According to DFT (PBEsol), Mn substituting for Mo (site 6 of 7) in Nb3Mo13 (Amm2) (1 in 26) has an average DOS within approximately ±0.4 eV of the Fermi level of 0.610 states/eV per atom.